First-principles data

With HSE06, we obtain for a vacancy of B next to a vacancy of N in h-BN (space group P63/mmc) (at the measured lattice, charge -1, spin 1/2, about C2v symmetry, nucleus: B with 3 N at 1.43 to 1.45 Å, 3.78 Å from the atom with the most spin, mean of 2 alike) a ¹¹B quadrupolar coupling constant CQ of 3.69 MHz, a ηQ of 0.10, a Voronoi spin population of the atom of 0.001 electrons and a Np↑ − Np↓ in the atom's PAW sphere of 0.001 electrons.
Calculations on a Co interstitial adjacent to a B substitutional (Co_i–B_Si) in Si-I (charge 0, spin 1, about C3v symmetry, nucleus: B with 4 Si at 2.09 to 2.15 Å and 1 Co at 2.17 Å, part of the defect, 2.17 Å from the atom with the most spin) with HSE06 yield a ¹¹B quadrupolar coupling constant CQ of -0.47 MHz, a ηQ of 0.00, a Voronoi spin population of the atom of 0.061 electrons, a net s-electron spin within the atom's projector augmented-wave sphere of 0.002 electrons and a Np↑ − Np↓ in the atom's PAW sphere of 0.034 electrons.
Calculations on a B interstitial (B_i) in 4H-SiC (space group #186) (4H polytype, charge 0, spin 1/2, about Cs symmetry, nucleus: B with 1 C at 1.39 Å and 2 Si at 1.87 to 1.90 Å, part of the defect, 1.39 Å from the atom with the most spin) with HSE06 (remark: this charge is never the stable one) yield a ¹¹B quadrupolar coupling constant CQ of 5.46 MHz, a ηQ of 0.33, a Voronoi spin population of the atom of 0.070 electrons, a net s-electron spin within the atom's projector augmented-wave sphere of -0.002 electrons and a Np↑ − Np↓ in the atom's PAW sphere of 0.036 electrons.
With r2SCAN on HSE06 geometries, we obtain for a N-site vacancy adjacent to Si-site B (VN–BSi) in β-Si3N4 (space group #176) (charge +1, spin 1/2, on the N site with 3 Si at a mean 1.73 Å, about Cs symmetry, nucleus: B with 3 N at 1.47 to 1.50 Å, part of the defect, 3.67 Å from the atom with the most spin) (remark: this charge is never the stable one) a ¹¹B quadrupolar coupling constant CQ of 3.39 MHz and a Voronoi spin population of the atom of 0.014 electrons.
Calculations on O-site N adjacent to Si-site B (NO–BSi) in alpha-quartz SiO2 (charge -1, spin 1/2, about C1 symmetry, nucleus: B with 3 O at 1.47 Å and 1 N at 1.53 Å, part of the defect, 1.53 Å from the atom with the most spin) with HSE06 yield a ¹¹B quadrupolar coupling constant CQ of -0.60 MHz, a ηQ of 0.31, a Voronoi spin population of the atom of -0.004 electrons, a net s-electron spin within the atom's projector augmented-wave sphere of -0.005 electrons and a Np↑ − Np↓ in the atom's PAW sphere of -0.013 electrons.
With HSE06, we obtain for B on Hf's site in monoclinic HfO2 (space group P21/c) (charge 0, spin 1/2, about C1 symmetry, nucleus: B with 3 O at 1.37 to 1.40 Å and 1 Hf at 2.54 Å, part of the defect, 3.39 Å from the atom with the most spin) a ¹¹B quadrupolar coupling constant CQ of 3.46 MHz, a ηQ of 0.13 and a Voronoi spin population of the atom of 0.000 electrons.
With HSE06, we obtain for a B interstitial (B_i) in zinc-blende SiGe (space group #216) (an ordered alloy, charge 0, spin 1/2, about Cs symmetry, nucleus: B with 2 Si at 1.95 to 1.96 Å and 1 Ge at 1.98 Å, part of the defect, 1.98 Å from the atom with the most spin) (remark: this charge is never the stable one) a ¹¹B quadrupolar coupling constant CQ of 4.75 MHz, a ηQ of 0.08, a Voronoi spin population of the atom of 0.015 electrons and a Np↑ − Np↓ in the atom's PAW sphere of 0.005 electrons.